{"formula": "MoSiC2", "sg": "Ima2", "xc": "PET-OMAD-S (machine-learned potential)", "atomic volume [Å³ per atom]": 11.5}
{"formula": "Hf2ZrNbO8", "sg": "Pmm2", "case": "+1% biaxial strain in the (001) plane", "xc": "PET-OMAD-S (machine-learned potential)", "atomic volume [Å³ per atom]": 10.9}
{"formula": "TiAl", "sg": "P-6m2, No. 187", "case": "at 8 gigapascals", "xc": "SevenNet-0 (machine-learned potential)", "atomic volume [Å³ per atom]": 15.7}
{"formula": "Ta3W2C5", "sg": "R-3m", "xc": "DFT (PBEsol)", "atomic volume [Å³ per atom]": 10.7}